When Si2GeN4 in P21/m is calculated with LDA (remark: doubtful: it includes the strain energy of another functional's geometry), the formation energy referenced to the P63/m phases of Si3N4 and Ge3N4 is 3.458 meV atom⁻¹.

When Si3Ge3N8 in Pm is calculated with PBE+D3(BJ) (remark: doubtful: it includes the strain energy of another functional's geometry), the formation energy referenced to the P63/m phases of Si3N4 and Ge3N4 is 14.99 meV atom⁻¹.